Computed values

crystal, space group, system, method, remark, result, experiment
orthorhombic Hf2Mo2C3N, Pmmm, -, PBEsol+DMFT, -, long-time d-shell moment in the paramagnet (maximum over sites) 0.096 μ_B; largest unscreened (instantaneous) d-shell local moment 1.719 μ_B; mass enhancement m*/m 1.085, -
MoPt3, Pmmn, -, DFT-HSE06, without LO-TO splitting, highest-frequency Γ mode without LO–TO splitting 193 cm^-1, -
orthorhombic Ba2MgSb2, Cmc21, keeping the Ba2MgBi2 lattice, DD-r2SCANH, -, calculated band-gap energy 1.6 eV, -
MoWSi4, Cmmm, -, PET-MAD-S 1.6 (machine-learned potential), -, lowest optical-branch frequency at the BZ center (negative for an imaginary mode) 193.5 cm^-1, -
rhombohedral Ca2LaNbO6, R3, "(0001) biaxial strain, ε = +2%", MACE-MPA-0 (machine-learned potential), -, strain energy 7.990 meV/atom; average in-plane stress (σ_xx + σ_yy)/2 (tensile > 0) 4.273 GPa, -
monoclinic InGa3P4, Pm, under an applied pressure of 1.5 GPa, DFT-HSE06, -, calculated band-gap energy 1.9 eV, -
hexagonal YAl2 (yttrium dialuminide), P6/mmm, "(0001) biaxial strain, ε = +2%", MS-B86bl, doubtful, strain energy 6.823 meV/atom, -
orthorhombic Sc2AlN3, Immm, -1.5% strain applied along the [001] axis, PET-MAD-S 1.6+D3(BJ) (machine-learned potential), -, average volume per atom 10 Å3/atom, -
1T-tin(IV) selenide, -, +1.5% strain applied along the [1-100] axis, rVV10, doubtful: the gap is so narrow that the bands may be crossed or inverted, calculated band-gap energy 0.0 eV, "unstrained SnSe2 (trigonal, P-3m1): band gap 0.97 eV"
tetragonal ZnCdO2, I-42d, under an applied pressure of 12 GPa, PET-OMat-S (machine-learned potential), -, average volume per atom 12 Å3/atom, -
tetragonal Y4N3, I4/mmm, -, r2SCAN+SOC, -, electronic DOS in a window of about ±0.2 eV centered on the Fermi energy 0.306 states/eV per atom, -
MgHg2ZnTe4, P3m1, -, DFT-HSE06, without LO-TO splitting, highest-frequency Γ mode without LO–TO splitting 261 cm^-1, -
BaAu, P63/mmc, -, r2SCAN+SOC, -, electronic DOS in a window of about ±0.4 eV centered on the Fermi energy 0.710 states/eV per atom, -
hexagonal LuCuO2, P63/mmc, -, SevenNet-l3i5 (machine-learned potential), -, average volume per atom 15 Å3/atom, -
trigonal SrMgO2, P3121, -, DFT-PBEsol, -, average electron effective mass 0.38 m_0, -
trigonal Zr5VC6, P-3m1, -, rVV10, doubtful: it includes the strain energy of another functional's geometry, enthalpy of formation -0.8 eV atom⁻¹, -
tetragonal Cs2GeCl5Br, I4mm, +0.8% strain applied along the [110] axis, DFT-r2SCAN, -, lowest optical-branch frequency at the BZ center (negative for an imaginary mode) 47.73 cm^-1, -
Lu4SnN2S, P-6m2, on the lattice of Sc4SnN2S, AM05, -, electronic DOS in a window of about ±0.2 eV centered on the Fermi energy 0.245 states/eV per atom, -
tetragonal CsCl2, I4/mmm, -, DFT-r2SCAN, -, a 4.775 Å; unit-cell edge length c 20.76 Å; ρ_calc 2.860 g/cm3; mean nearest-neighbor separation 2.792 Å, -
rhombohedral CdTi2C, R3m, -, rMS-RPBEl, -, electronic DOS in a window of about ±0.2 eV centered on the Fermi energy 0.599 states/eV per atom; average v_F 3.257 10⁵ m/s, -
monoclinic FrRbAg2TeSe, C2/m, -, SG4, doubtful: the gap is so narrow that the bands may be inverted, harmonic mean of the directional hole effective masses 0.075 m_0, -
cubic CoSnGe, F-43m, -, DFT-HSE06, -, "electronic DOS in a window of about ±0.4 eV centered on the Fermi energy 0.465 states/eV per atom; ω_max(Γ) of the simulation cell 220.2 cm^-1; E_mix (ref. CoSn2 and CoGe2, both Fm-3m) 55.65 meV/atom", -
hexagonal VCrIr3Mn3, P-6m2, -, MACE-MPA-0 (machine-learned potential), -, stiffness matrix element C44 84.62 GPa; Poisson's ratio ν_H in the Hill approximation 0.260; longitudinal wave speed c_L in a polycrystal 4.908 km/s; polycrystalline transverse sound velocity 2.793 km/s; Debye temperature from elastic constants 394.2 K, -
tetragonal ScRhPt2, P4/mmm, "+2% [100] uniaxial strain, lateral dimensions fixed", optB88-vdW, -, electronic DOS in a window of about ±0.2 eV centered on the Fermi energy 0.933 states/eV per atom; average v_F 3.893 10⁵ m/s; strain energy 5.750 meV/atom; σ_uniaxial (tensile > 0) 5.613 GPa, -